Simulation summary

formula  symmetry  system  functional  remark  result
L21 AlFe₂V  -  -  PBEsol  without LO-TO splitting  maximum zone-center phonon frequency (no LO-TO splitting) 390 cm⁻¹
La₃RhSe₂  I4/mmm, tetragonal  -  PET-OMat-S (machine-learned potential)  -  single-crystal elastic constant C44 22.28 GPa; Poisson's ratio (Hill) 0.306; aggregate compressional wave velocity V_P 3.899 km s⁻¹; aggregate shear-wave velocity V_S 2.061 km s⁻¹; Debye temperature Θ_D from the average sound velocity 225.7 K
Al₃B₂N₄P  I4̄m2, tetragonal  -  LAK  -  cell volume per atom 10 Å³/atom
AlB5N5As  P-6m2  on the lattice of AlB5N5P  r²SCAN+rVV10  -  average DOS within approximately ±0.4 eV of the Fermi level 0.054 states/eV per atom
C₂Cr₂MoW  Pm, monoclinic  -  r2SCAN  -  average DOS within approximately ±0.2 eV of the Fermi level 0.710 states/eV per atom; Hill-averaged shear modulus G_H 157.3 GPa; polycrystalline Young's modulus (Hill) 403.4 GPa; Poisson's ratio (Hill) 0.282; aggregate compressional wave velocity V_P 7.143 km s⁻¹; aggregate shear-wave velocity V_S 3.936 km s⁻¹
As₂K₃Na₆O₁₂Sb  I222, orthorhombic  -  HSE06  -  formation energy per atom -1.7 eV/atom
BaFeO₆Se  C2, monoclinic  parallel spin configuration  PBEsol  -  cell length a 4.926 Å; unit-cell parameter b 8.532 Å; lattice constant c 5.724 Å; calculated density 5.082 g/cc; avg. NN distance r_NN 1.925 Å
MnFe3N4  Pmm2  -  r2SCAN  -  configurational energy (I4̄2m ordering taken as zero) 2.096 meV/atom
CaO₃Zr  R3̄c, rhombohedral  -  PBEsol  -  lowest ω_opt(Γ) (< 0 if imaginary) -139.0 cm⁻¹
CoPd₂  I4/mmm, tetragonal  -  PET-OMat-S (machine-learned potential)  -  single-crystal elastic constant C44 94.70 GPa; Poisson's ratio (Hill) 0.300; aggregate compressional wave velocity V_P 4.802 km s⁻¹; aggregate shear-wave velocity V_S 2.564 km s⁻¹; Debye temperature Θ_D from the average sound velocity 354.1 K
Hf₂N₃Zr₂  R3m, rhombohedral  under uniaxial strain of +1.6% in the [0001] direction  r2SCAN  -  computed energy gap 0.0 eV
BaMnO₃  P3̄m1, trigonal  -  SevenNet-0 (machine-learned potential)  not the ground state  lowest ω_opt(Γ) (< 0 if imaginary) 60.22 cm⁻¹
USn  Pm-3m  -  SevenNet-l3i5 (machine-learned potential)  -  cell volume per atom 26 Å³/atom
Ti3Te4  R-3m  -  HSE06  -  average DOS within approximately ±0.2 eV of the Fermi level 0.562 states/eV per atom
Ti3SnC  Pm-3m  -  SevenNet-l3i5 (machine-learned potential)  -  aggregate compressional wave velocity V_P 6.451 km s⁻¹; aggregate shear-wave velocity V_S 3.219 km s⁻¹; Debye temperature Θ_D from the average sound velocity 431.5 K
C₃H₆CrN₂O₆  P2₁/m, monoclinic  -  rVV10  -  formation energy per atom -0.5 eV/atom